First-principles data

DD-RSH-CAM run on ordered GeSe0.25S0.75 (space group P-1, No. 2), Nb substituting for Ge, ordered alloy, Wyckoff position 2i, coordinated by 3 S at an average distance of 2.44 Å finished: shortest Nb–S separation, defect charge -1 = 2.51 angstrom, Nb dopant offset from the lattice site at q = -1 = 0.80 angstrom